Simulation summary

transition-state theory on rev-vdW-DF2//r2SCAN+rVV10 predicts that the reaction O-H* + Hf(MeCp)2Me(OMe) → O-Hf(MeCp)2(OMe)* + CH4 (Hf(MeCp)2Me(OMe) = methoxo(methyl)bis(methylcyclopentadienyl)hafnium) on methylated a-SiO2 (SiOCH model) with 2.8 Si-CH3 and 1.4 OH per nm² (10 Pa gas pressure, 1.45 nm² cell) (remark: this method missed its lab check on sticking probabilities; one patch of a glass that a learned potential made; the slab may have a lower form; with estimated vibrations) has a log10 of the net rate per site in s⁻¹ at 150 °C, ignoring competing reactions of -1.2, a log10 of the net rate per site in s⁻¹ at 250 °C, ignoring competing reactions of -1.6, a log10 of the net rate per site in s⁻¹ at 350 °C, ignoring competing reactions of -1.8 and a log10 of the net rate per site in s⁻¹ at 450 °C, ignoring competing reactions of -1.9.
transition-state theory on ωB97M-V//r2SCAN+rVV10 gives the reaction O-H* + AlMe2(OiPr) → O-AlMe(OiPr)* + CH4 (AlMe2(OiPr) = isopropoxodimethylaluminium) at a full inhibitor layer of aniline (bound by aniline + OH* → C6H6N* + H2O; 4.5 per nm²), less one molecule per cell, on amorphous Al2O3 with 7.2 OH per nm² (1.11 nm² cell, gas at 10 Pa) (remark: not checked against measurements; an unconfirmed saddle; one patch of a glass that a learned potential made; other bonds change too; the slab has a lower form; with estimated vibrations) a log10 of the net rate per site in s⁻¹ at 150 °C, ignoring competing reactions of 0.2, a log10 of the net rate per site in s⁻¹ at 250 °C, ignoring competing reactions of -1.1 and a log10 of the net rate per site in s⁻¹ at 350 °C, ignoring competing reactions of -2.0.
transition-state theory on rev-vdW-DF2//r2SCAN+rVV10 gives the reaction [C4H9O3P]H* + HfI4 → [C4H9O3P]HfI3* + HI at a full inhibitor layer of butylphosphonic acid (bound by BuPO3H2 + OH* → PC4H10O3* + H2O; 3.3 per nm²), less one molecule per cell, on a-HfO2 slab with 6.7 surface OH per nm² (10 Pa gas pressure, 1.19 nm² cell) (remark: not checked against measurements; one patch of a glass that a learned potential made; with estimated vibrations) a log10 of the net rate per site in s⁻¹ at 150 °C, ignoring competing reactions of 2.6, a log10 of the net rate per site in s⁻¹ at 250 °C, ignoring competing reactions of 2.6 and a log10 of the net rate per site in s⁻¹ at 350 °C, ignoring competing reactions of 2.1.
transition-state theory on optB88-vdW//r2SCAN+rVV10 gives the reaction HCOOH → O2CH* + H* (by O-H scission) on bare Ru(0001) (1.01 nm² cell, gas at 10 Pa) (remark: r2SCAN+rVV10 missed its lab check on sticking probabilities; assumes that the H is carried off; with estimated vibrations) a log10 of the net rate per site in s⁻¹ at 150 °C, ignoring competing reactions of 4.6, a log10 of the net rate per site in s⁻¹ at 250 °C, ignoring competing reactions of 4.5, a log10 of the net rate per site in s⁻¹ at 350 °C, ignoring competing reactions of 4.5 and a log10 of the net rate per site in s⁻¹ at 450 °C, ignoring competing reactions of 4.4.